TiCl4 adsorbed on bare Ru(10-10), coverage 1.09 per nm², intact | vdW-DF2 | shortest bond from adsorbate Ti to surface Ru 2.51 Å
TiBr4/RuAl(110), clean surface, non-dissociative adsorption, θ = 1.00 nm⁻² | rev-vdW-DF2 (remark: partly dissociated, with a bond stretched by over 18%; at best metastable, as a reacted form is lower in r2SCAN+rVV10) | shortest bond from adsorbate Ti to surface Ru 2.13 Å